Compound	Symmetry	System	Theory	Remark	Result	measured
BeAl2SiN4	Pc	Cl_i center	r2SCAN, against HSE06's band edges	-	donor energy level below the bottom of the conduction band 2.75 eV; EA − EV 3.67 eV; distance of the deepest charge transition level from the closer band edge 2.75 eV	-
Mo5OsGaSi	P4mm	-	PBEsol	-	compression modulus 254 GPa	-
Ca15Ge9O32	P1	neutral V_Ge center	r2SCAN	-	vacancy-induced Δμ_tot 0.00 μB	-
Pt5Cu3Zn	P-3m1	(0001) surface	r2SCAN	-	WF 5.48 eV	-
NaPt8	C2/m	-	a learned potential, on a structure that the potential relaxed and DFT didn't	-	volume after relaxation with a machine-learning interatomic potential instead of DFT 14.97 Å^3/atom; MLIP formation energy (MLIP-relaxed structure, no DFT relaxation) -0.039 eV/atom; MLP-predicted formation energy with respect to competing phases for a structure relaxed by the MLP only, without DFT 44 meV per atom	-
KGdCuWO6	P1	-	HSE06	-	total magnetic moment per atom 0.00 μB per atom	-
Ca2IrCu	R3m	-	r2SCAN+rVV10	-	total magnetic moment per atom 0.00 μB per atom	-
NiAlF7	P21	-	r2SCAN+rVV10	-	total magnetic moment per atom 0.00 μB per atom	-
PbSb2O6	P-31m	-	r2SCAN	-	total magnetic moment per atom 0.00 μB per atom	-
antiperovskite Sr3PbO(110) surface	Pm-3m	-	RPBE	-	Ead of N using RPBE 0.68 eV	-
L12 Cu3Ag(111) surface	Pm-3m	-	r2SCAN	-	γ_surf 1.29 J/m²	-
AgMo3O10	Pnna	-	r2SCAN+U	the magnetic order is undecided	total magnetic moment per atom 0.07 μB per atom	-
Ti3B2N2	R-3m	-	r2SCAN	-	ρ_calc 5.05 g/cm3; energy relative to competing phases 35 meV per atom; E_coh 6.70 eV/atom; DOS at the Fermi level 0.24 per eV per atom	-
LiCa5V3O9	C2/m	-	HSE06	-	calculated bandgap 0.87 eV	-
NdAgCl4	P3	-	HSE06	4f levels left out	calculated Eg (direct) 4.97 eV	-
Hf3Au2N2	Pmmn	-	r2SCAN	-	calculated bandgap 0.00 eV	-
orthorhombic BaI2	Pnma	-	r2SCAN	-	ρ_calc 5.01 g/cm3; E_coh 3.61 eV/atom	density = 5.15 g/cm³ (printed as specific gravity), cohesive energy = 236.3 kcal/mol
HfNiGe	F-43m	-	DD-r2SCANH with spin-orbit coupling	-	DD-r2SCANH minimum direct gap minus fundamental gap 0.76 eV	-
CuCd2InSe4	Cm	-	r2SCAN+rVV10	-	ρ_calc 5.69 g/cm3; energy relative to competing phases 28 meV per atom; E_coh 3.13 eV/atom	-
RhCu7Al6	P3m1	-	r2SCAN	-	ρ_calc 6.33 g/cm3; energy relative to competing phases 42 meV per atom; E_coh 4.22 eV/atom; DOS at the Fermi level 0.22 per eV per atom	-
Ta3Cd	C2/m	-	r2SCAN	-	mean atomic volume 18.6 Å^3/atom	-
U3(BO3)2Cl12	R-3	-	r2SCAN+rVV10	-	ρ_calc 3.49 g/cm3; energy relative to competing phases 92 meV per atom; E_coh 4.90 eV/atom	-
double perovskite Ba2NiMoO6	Fm-3m	-	r2SCAN	-	ΔEf -2.52 eV/atom	-
2Ha-tantalum(IV) selenide	-	-	r2SCAN+rVV10	-	ρ_calc 8.35 g/cm3; energy relative to competing phases -72 meV per atom	density = 8.669 g/cm³ (2H)